{"formula": "vacuum-separated HfO2 (-111) slab containing 5 cation layers and constructed from the monoclinic structure (space group P21/c)", "case": "H2O adsorbed on both faces, 4 per 44 Å² on each", "xc": "r2SCAN on r2SCAN+rVV10 geometries", "remark": "not checked against measurements", "E_rel w.r.t. monoclinic P21/c bulk and H2O(g) at 0 K [meV per cation]": -115.5}
{"formula": "substrate-free ZrO2 film 5 cation layers thick, cut parallel to the (111) plane of the non-polar Pbcn crystal", "case": "Miller indices referred to a 5.0 × 5.6 × 5.2 Å cell, 4 H2O adsorbed per 48 Å² surface cell on each side", "xc": "one-shot HSE06 on r2SCAN+rVV10 orbitals and geometries", "remark": "not checked against measurements; the Pbcn crystal isn't quite a minimum", "E_rel w.r.t. monoclinic P21/c bulk and H2O(g) at 0 K [meV per cation]": 36.1}